Compound  Space group  Case  Method  Remark  Isotropic ⁹¹Zr hyperfine coupling a [MHz]
monoclinic ZrO2  P21/c  V_O-Ga_Zr associate, charge +2, spin 1/2, on the O site with 3 Zr at a mean 2.09 Å, about C1 symmetry, nucleus: Zr with 7 O at 2.03 to 2.68 Å, 2.68 Å from the atom with the most spin  PBEsol on HSE06 geometries  the isotropic part is numerically unsure by about 3 MHz; the isotropic part lacks core polarization  2.66